DFT results

Crystal; Space group; Case; Functional; Remark; Surface energy per unit area [J/m²]
Sc3Se4; Pm-3m; (110) surface; r2SCAN+rVV10; -; 0.75
Bi2In2Te5; P-3m1; (0001) surface; r2SCAN+rVV10; -; 0.17
Bi2SbTe4; R-3m; (0001) face; r2SCAN+rVV10; -; 0.17
RuSiSe; Pmn2_1; (110) face; r2SCAN; -; 1.05
(BF3)(PF3); P1; (010) face; r2SCAN+rVV10; -; 0.10
Cr3BeSiB4; Imm2; (114) face; r2SCAN; -; 2.32
CaV4O11; Cmcm; (011) surface; r2SCAN; -; 0.46
Cd3SiAs6; Pnn2; (110) surface; r2SCAN+rVV10; -; 0.64
TaNbAs2; Imm2; (112) surface; r2SCAN+rVV10; -; 2.24
RbIn5Te8; I-4m2; (301) face; r2SCAN+rVV10; -; 0.44
Cd7SiAs6; P2_13; (110) face; r2SCAN+rVV10; -; 0.55
Pb3Sb4O9; R3; (3-2-12) face; r2SCAN; -; 0.31
SrLu2O4; Cmcm; (110) surface; r2SCAN; -; 1.27
Pd2CuSn; P4/mmm; (111) surface; r2SCAN; -; 1.02
Sc2Si3; Fdd2; (110) surface; r2SCAN; -; 1.10
Y15Bi4Mg5AsSe15; P4/mmm; (100) surface; r2SCAN+rVV10; -; 0.54
In16O17; I-4m2; (001) face; r2SCAN; may be polar; 1.23
CuGaSi2As4; I-4; (121) face; r2SCAN; -; 0.84
Cs2TlP7; Cc; (100) surface; r2SCAN+rVV10; -; 0.30
HfSnS3; P2_1/c; (210) face; r2SCAN+rVV10; -; 0.40
ZnGaAlGeN4; I-4; (121) face; r2SCAN; -; 2.50
(BF3)(CF4)2(SeF4); P1; (102) face; r2SCAN+D4; -; 0.02
Cs2ZrBi2; Ibam; (130) face; r2SCAN; -; 0.15
V2MoN3; P-62m; (21-30) face; r2SCAN; -; 2.96